Calculated properties

| Formula | Symmetry | Method | Average volume per atom [A^3/atom] |
|---|---|---|---|
| Mg5Zn2O7 | I4/mmm | DFT (PBEsol) | 9 |
| CuInGe2O6 | R3 | r2SCAN+rVV10 | 10 |